{"formula": "Ti2Re2S7Te", "sg": "Pm", "xc": "vdW-DF3-opt1", "remark": "doubtful: it includes the strain energy of another functional's geometry", "E_form [eV atom⁻¹]": -1.0}
{"formula": "HgIn2O4", "sg": "Fd-3m", "xc": "r2SCAN+D3(BJ)", "remark": "doubtful: it includes the strain energy of another functional's geometry", "E_form [eV atom⁻¹]": -1.5}
{"formula": "AgAuS", "sg": "Ima2", "xc": "TPSS", "remark": "doubtful: it includes the strain energy of another functional's geometry", "E_form [eV atom⁻¹]": 0.1}
{"formula": "Sr2Pt3AuPb4", "sg": "No. 115", "xc": "PBEsol", "E_form [eV atom⁻¹]": -0.4}
{"formula": "Y2CoCuO6", "sg": "R-3", "xc": "BEEF-vdW", "remark": "doubtful: it includes the strain energy of another functional's geometry", "E_form [eV atom⁻¹]": -2.2}
{"formula": "Lu2TeS", "sg": "P63/mmc", "xc": "LAK", "remark": "doubtful: it includes the strain energy of another functional's geometry", "E_form [eV atom⁻¹]": -1.5}
{"formula": "Zr4FeCo", "sg": "I422", "xc": "r2SCAN", "E_form [eV atom⁻¹]": -0.1}
{"formula": "K2AlF6", "sg": "No. 164", "xc": "LAK", "remark": "doubtful: it includes the strain energy of another functional's geometry", "E_form [eV atom⁻¹]": -3.2}
{"formula": "Zn8Se5STe2", "sg": "F222", "xc": "LDA", "remark": "doubtful: it includes the strain energy of another functional's geometry", "E_form [eV atom⁻¹]": -0.3}
{"formula": "SrLa2SnO6", "sg": "No. 146", "xc": "LDA", "remark": "doubtful: it includes the strain energy of another functional's geometry", "E_form [eV atom⁻¹]": -3.1}
{"formula": "AgAu4InSn2", "sg": "No. 25", "xc": "PET-MAD-S 1.6 (machine-learned potential)", "remark": "doubtful: it relaxed to a cell whose proportions differ from the given one's by over 8%", "E_form [eV atom⁻¹]": 0.0}
{"formula": "SrPbMgH6", "sg": "No. 156", "xc": "PBEsol", "E_form [eV atom⁻¹]": -0.1}
{"formula": "SrVSbO6", "sg": "P-1", "case": "P-1 order with 67% unlike pairs", "xc": "PBEsol", "E_form [eV atom⁻¹]": -2.2}
{"formula": "CoNi2Zn", "sg": "No. 123", "xc": "MS1", "E_form [eV atom⁻¹]": -0.1}
{"formula": "Sr2TeCl2", "sg": "P-3m1", "xc": "r2SCAN+rVV10", "E_form [eV atom⁻¹]": -2.5}
{"formula": "LiNbS2", "sg": "No. 187", "xc": "HSE06", "E_form [eV atom⁻¹]": -1.4}
{"formula": "Sn2BiSbTe5", "sg": "Cmc21", "xc": "PET-OMat-S (machine-learned potential)", "E_form [eV atom⁻¹]": -0.1}
{"formula": "YPtSn", "sg": "No. 216", "xc": "MACE-MPA-0 (machine-learned potential)", "E_form [eV atom⁻¹]": -1.0}
{"formula": "TiCo4Ge6", "sg": "No. 121", "xc": "PET-OMat-S (machine-learned potential)", "E_form [eV atom⁻¹]": -0.2}
{"formula": "SnTe", "sg": "F-43m", "xc": "RPA@r2SCAN", "E_form [eV atom⁻¹]": 0.1, "measured": "SnTe (NaCl structure (B1), Fm-3m): formation enthalpy = -61.2 kJ/mol, or -0.317 eV/atom (298 K)"}
{"formula": "CaFeSi2", "sg": "No. 63", "xc": "r2SCAN", "E_form [eV atom⁻¹]": -0.3}
{"formula": "NbSi", "sg": "No. 65", "xc": "optB88-vdW", "remark": "doubtful: it includes the strain energy of another functional's geometry", "E_form [eV atom⁻¹]": -0.2}
{"formula": "Pb3Hg2Zn3S8", "sg": "P3m1", "xc": "PBEsol", "E_form [eV atom⁻¹]": -0.4}
{"formula": "Sc4PdAu2Ga", "sg": "R-3m", "xc": "optB88-vdW", "remark": "doubtful: it includes the strain energy of another functional's geometry", "E_form [eV atom⁻¹]": -0.8}